Computed values

* trigonal Na₂Fe₃O₅ [P-3m1]: PBE+U (remark: the magnetic order is undecided) largest atomic magnetic moment 3.95 μB, magnetic polarization J 0.45 T, abs((N_↑ − N_↓)/(N_↑ + N_↓)) at EF 58 %, energy advantage of parallel spin alignment over the best alternative arrangement -25 meV per magnetic atom